HoCu4Al (space group Cmmm)
functional: r2SCAN
D_calc: 8.30 g/cm³
energy above the lowest-energy combination of other phases: -9 meV/atom
electronic density of states at the Fermi level N(EF): 0.45 per eV per atom

CoCu2Ga7 (space group P4/mnc), (101) surface, no spin
functional: r2SCAN
vacuum work function: 4.20 eV